Calculated properties

## CHCCHCO adsorbed on Rh(100)
detailed balance with unit sticking on RPBE//rev-vdW-DF2 results
remark: the same calculation in rev-vdW-DF2 missed its lab check on binding energies
log10 k_des (s⁻¹) at 200 °C: -13.6
log10 k_des (s⁻¹) at 300 °C: -7.9
log10 k_des (s⁻¹) at 400 °C: -3.9